Computed values

r2SCAN+rVV10 gives Mg2CrReO6 (R3) a net magnetization of 0.00 μ_B/atom.
r2SCAN meta-GGA gives EuGa2 (Cmmm) a net magnetization of 2.35 μ_B/atom.
r2SCAN+rVV10 gives Rb2NaGaP2 (Ibam, No. 72) a net magnetization of 0.00 μ_B/atom.
r2SCAN meta-GGA predicts that UCo2Ge2 (I4/mmm, No. 139) has a net magnetization of 0.06 μ_B/atom.